Simulation summary

Calculations on the initial uptake of Mo(CO)6 with no inhibitor on bare Mo(110) versus bare amorphous HfO2 (precursor at 10 Pa) with transition-state theory on optB88-vdW//r2SCAN+rVV10 (no better than guessing on published processes) (remark: r2SCAN+rVV10 missed its lab check on sticking probabilities; first steps on ideal surfaces, not a film's selectivity; one patch of a glass that a learned potential made; the limits are for a further step that takes 1 s or no time; this approach missed its lab check on selectivity; uptake on Mo(110) may be too high) yield a lower limit of the log₁₀ uptake-rate ratio, Mo(110) to bare HfO2, at 150 °C of 0.0, a lower limit of the log₁₀ uptake-rate ratio, Mo(110) to bare HfO2, at 250 °C of 0.4, a lower limit of the log₁₀ uptake-rate ratio, Mo(110) to bare HfO2, at 350 °C of 1.1, an upper-bound log10 uptake-rate ratio, Mo(110) to bare HfO2, at 150 °C of 3.9, an upper-bound log10 uptake-rate ratio, Mo(110) to bare HfO2, at 250 °C of 4.1 and an upper-bound log10 uptake-rate ratio, Mo(110) to bare HfO2, at 350 °C of 4.2.